Computed values

isolated neutral Si–Ar atom pair, lowest state found, referenced to the free atoms
functional: scalar-relativistic PBE0
remark: not checked against measurements
energy relative to the separated atoms at R = 2.8 Å: -0.010 eV

isolated neutral Ge–Y atom pair, lowest state found, referenced to the free atoms
functional: scalar-relativistic Hartree-Fock
remark: not checked against measurements
energy relative to the separated atoms at R = 2.2 Å: 0.614 eV